Computed values

DFT (LDA) gives a sheet of CdI2-type MgI2 (P-3m1) (3 layers) a conduction band minimum below the vacuum level of 2.9 eV. DFT-PBE gives the (110) surface of BaSrBiCl (P4/mmm) (13.2 Å film) (remark: doubtful: it includes the strain energy of another functional's geometry) a surface energy σ of 0.2 J m-2. PBE+D3(BJ) predicts that a (11-20) film of strontium nitride fluoride (Sr2NF) (roughly 8 Å in thickness, a {110} face of the cubic parent, outermost fluorine substituted with bromine) has a computed Eg of 0.8 eV. DFT-r2SCAN gives KSbS2 (No. 15) a volume of 30 Å^3/atom. MACE-MPA-0 (machine-learned potential) predicts that Sr3ZrHfSnO9 (No. 38) has a heat of formation of -3.1 eV/atom. DFT-PBE gives LaSi2TaO8(100) surface (No. 119) (thickness t = 10.3 Å) an ionization potential (IP) of 7.0 eV. DFT-r2SCAN predicts that S substituting for P in MoP (P3m1) (1 in 18) has an energy of substitution of 0.5 eV. DFT-PBE predicts that VReSi4(100) surface (No. 12) (thickness t = 19.1 Å) has a DOS near EF (about ±0.2 eV) of 0.361 states/eV per atom.